Within r2SCAN meta-GGA, a Si–Se defect pair (Si_In–Se_P) in zinc-blende InP (F-43m, No. 216) is found to have a binding energy (positive if they attract) (Se_P(+1) + Si_In(+1) → Se_P–Si_In(+2)) of -0.58 eV.
Within r2SCAN meta-GGA, the (20-1) surface of Bi2GaO5 (C2/c) (ending in O over O and Bi) is found to have a surface energy of 0.56 J/m2.